DFT results

Compound & Space group & Theory & Remark & Mixing energy relative to PbCdS2 and PbCdSe2 in the P4/mmm structure [meV/atom] \\
\hline
Cd2 Pb2 S3 Se1 & I4/mmm & LDA & doubtful: the cell and its end members may not have kept one structure & -3.362 \\
Cd1 Pb1 S1 Se1 & I-4m2 & MACE-MPA-0 (machine-learned potential) & doubtful: the cell and its end members may not have kept one structure & 1.058 \\